Within rev-vdW-DF2, ZnSnSSe in #186 (under biaxial strain of +0.5% in the (0001) plane) is found to have a hole mass (harmonic mean over directions) of 0.572 m_e, an energy relative to the unstrained cell of 0.260 meV/atom and a mean in-plane stress, positive in tension of 0.405 GPa.
Within LDA, CoI3 in #12 (uniaxial [010] strain of -1.6%) is found to have a hole mass (harmonic mean over directions) of 1.241 m_e, an energy relative to the unstrained cell of 1.596 meV/atom and a uniaxial stress, positive in tension of -1.184 GPa.
Mg2ZnHg4Te7 in R3m was studied in r²SCAN (remark: doubtful: the gap is so narrow that the bands may be inverted), where its hole mass (harmonic mean over directions) equals 0.084 m_e.
Within vdW-DF-C09, ordered CdPbS0.5Se1.5 in #156 is found to have a hole mass (harmonic mean over directions) of 0.655 m_e.
LiIrS2 in #164 was studied in PBEsol, where its hole mass (harmonic mean over directions) equals 0.723 m_e, its shear modulus (Hill average) equals 45.59 GPa, its Young's modulus (Hill average) equals 115.0 GPa, its elastic constant C11 equals 206.7 GPa and its elastic constant C12 equals 68.82 GPa.
Within r²SCAN+D4, SbCl5 in #194 (P = 1 GPa) (remark: doubtful) is found to have a hole mass (harmonic mean over directions) of 3.372 m_e.
Within rev-vdW-DF2, SrCaSCl2 in P2/m is found to have a hole mass (harmonic mean over directions) of 1.035 m_e.
Within SCAN, Na3LaCl6 in R3 (remark: doubtful) is found to have a hole mass (harmonic mean over directions) of 4.854 m_e.
NaSc2AsO6 in R3 was studied in HLE17 (remark: doubtful), where its hole mass (harmonic mean over directions) equals 8.553 m_e.
Bi2WO6 in C2/m (-3% uniaxial strain along [010]) was studied in PBEsol, where its hole mass (harmonic mean over directions) equals 2.106 m_e, its energy relative to the unstrained cell equals 12.25 meV/atom and its uniaxial stress, positive in tension equals -9.130 GPa.
Within rVV10, C5FeSe5 in #15 is found to have a hole mass (harmonic mean over directions) of 1.116 m_e.
Within PBEsol, MgSnZn2O4 in #25 (remark: doubtful) is found to have a hole mass (harmonic mean over directions) of 1.093 m_e.